DFT results

CaPdGe3 [P2/m, monoclinic] by DFT-r2SCAN => closest Pd–Ge contact distance 2.44 Å, Ge–Ge nearest-neighbor distance 2.45 Å, closest Ca–Pd contact distance 3.17 Å
Rb2MnI2Br4 [I4/mmm, tetragonal] by r²SCAN+U+rVV10 => closest Mn–Br contact distance 2.50 Å, closest Mn–I contact distance 2.77 Å, closest Rb–Br contact distance 3.71 Å